DFT results

LAK on r2SCAN geometries run on InGaZnO4 in the amorphous state, In atom (neighbours O at 2.04, 2.13, 2.13, 2.16, 2.28 and 2.65 Å; nearest metal Ga at 2.93 Å; 6.49 Å from the defect) at an O vacancy holding one H (charge 0; as H on metal; the missing O was bonded to 3 In and 1 Zn; nearest metals Zn at 1.8 Å, In at 2.2 Å, In at 2.4 Å, In at 2.6 Å and Zn at 3.0 Å) (remark: a learned potential made the glass; it may ionize in a larger cell; this form is never the stable one in HSE06) finished: site-projected s spin magnetisation (PAW sphere) = 0.002 electrons, p-orbital spin population in the atom's PAW sphere = 0.001 electrons, d spin density integrated over the atom's PAW sphere = 0.000 electrons